*CH₂N → *CH₂ + *N on CoSi₂(111) (Si-terminated); harmonic transition-state theory on rev-vdW-DF2 (remark: this method missed its lab check on barriers); log10 kf(200 °C) in s⁻¹ -6.6; log10 kf(300 °C) in s⁻¹ -3.3; log10 kf(400 °C) in s⁻¹ -0.9
NiSi2 (Fm-3m), off-center O on Si's site; PBEsol + defect scattering theory (remark: not checked against measurements; the real crystal may never be dilute in its defects); residual resistivity per atomic percent in the dilute limit 25.6 μΩ cm per at.%
gaseous MoSCl2, name: dichlorosulfidomolybdenum; PBE0-D3(BJ)//ωB97X-D3(BJ) (remark: not checked against measurements); vertical ionisation energy (VIE) 8.99 eV; adiabatic ionization potential 8.74 eV; vertical first electron affinity 2.22 eV; EA (adiabatic) 2.49 eV; vertical detachment energy of the anion 2.68 eV
hexagonal ScPdSn (No. 190), cell and coordinates from the r²SCAN meta-GGA; PBEsol + Boltzmann transport with a constant mean free path (remark: the same calculation in r2SCAN missed its lab check; a component's sign depends on the scattering that is assumed; so anisotropic that a polycrystal's value can lie far from the mean); initial slope dρ_H/dB of the ordinary Hall resistivity for B ∥ a at 295 K (negative if electron-like) 3.93 ×10⁻¹⁰ m³/C; RH (ordinary, B → 0, B ∥ c, T = 295 K, negative if electron-like) 3.39 ×10⁻¹⁰ m³/C; orientationally averaged weak-field ordinary Hall coefficient at 295 K 3.75 ×10⁻¹⁰ m³/C